DFT results

Task: estimate the PET-OMat-S (machine-learned potential) result for FeCo9Zn2 intermetallic (P4/mmm).
Answer: bulk modulus 161 GPa

Task: estimate the DFT (PBEsol) result for CdCaPH (P63mc).
Answer: hole effective mass mh* harmonically averaged over directions 0.573 m_e